## Sr2Cu4AsSb3 in P-4m2, neutral Cu vacancy (site 2 of 3), 30-atom cell
vdW-DF-cx results
density of states within about 0.4 eV of the Fermi energy: 0.337 states/eV per atom

## kesterite SnZnCu2Se4, Si-on-Cu substitution (site 1 of 2), substituted fraction x = 1/8
GGA-PBEsol results
substitution energy: 1.93 eV

## orthorhombic BiIn3Au2Pd10 in No. 47
GGA-PBEsol results
alloy formation enthalpy from the I4/mmm parent compounds Pd5AuIn2 and Pd5AuBi2: -28.20 meV atom⁻¹

## monoclinic Al4Fe3 in No. 12, neutral vacancy on the Fe sublattice (next to 8 Al and 4 Fe), Al-rich limit, 42-atom supercell
GGA-PBEsol results
energy of formation: 1.21 eV

## monoclinic Sn2SiGe4C in No. 6
PET-OMat-S (machine-learned potential) results
Hill shear modulus: 33.37 GPa
Hill Young's modulus EH: 84.58 GPa
highest phonon frequency at q = 0 for the cell used in the calculation: 598.6 cm^-1
alloy formation enthalpy from the Pm parent compounds Sn2Ge5C and Sn2Si5C: -13.45 meV atom⁻¹
Poisson's ratio (Voigt–Reuss–Hill average): 0.267
Vickers hardness (empirical model): 5.039 GPa

## tetragonal Hg4CdSSe4 in No. 119
HSE06 hybrid DFT results
computed min. direct gap: 0.207 eV

## chalcopyrite CdSnAs2 in I-42d, S substituting for As, 1 in 20
SCAN+rVV10 results
remark: doubtful: it includes the strain energy of another functional's geometry
substitution energy: -0.40 eV

## monoclinic Al4CuAg5 in No. 6, neutral vacancy on the Ag sublattice (site 3 of 5), 40-atom host supercell, chemical potentials taken from the elemental phases
GGA-PBEsol results
energy of formation: 0.58 eV

## orthorhombic HgCd2Se2Te in No. 44
PET-OMAD-S (machine-learned potential) results
Hill shear modulus: 13.66 GPa
Hill Young's modulus EH: 37.36 GPa
Poisson's ratio (Voigt–Reuss–Hill average): 0.367
speed of sound (longitudinal, polycrystalline): 3.167 km/s
transverse sound velocity vt of the polycrystalline aggregate: 1.450 km/s
Debye characteristic temperature from elastic data: 156.1 K

## rhombohedral Bi2Sn4P in No. 166, (10-11) face, 7.4-Å-thick slab
TM results
computed band gap Eg: 0.00 eV

## monoclinic Sn4ZrS10 in No. 12, atomically thin sheet, layer count 1
r2SCAN+D3(BJ)-ATM results
hole effective mass mh* harmonically averaged over directions: 0.387 m_e

## Ru3PtNi3Ge4 in P3m1, neutral Ni vacancy (site 3 of 3), 33-atom cell
BEEF-vdW results
density of states within about 0.4 eV of the Fermi energy: 0.757 states/eV per atom